DFT results

With r2SCAN on HSE06 geometries, we obtain for the Si_Zn-Ag_Zn complex in zincite (zinc(II) oxide) (charge state +2, total spin 1/2, approximate point group C1) a net unpaired spin on all silver atoms combined of 0.34 electrons, a net unpaired spin on all oxygen atoms combined of 0.59 electrons, a net unpaired spin on all silicon atoms combined of 0.00 electrons and a net unpaired spin on all zinc atoms combined of 0.06 electrons.